First-principles data

With PBEsol+DMFT, we obtain for the (0001) surface of Al4NiRh2 in R-3m (13.3 Å thick film) a calculated bandgap of 0.00 eV.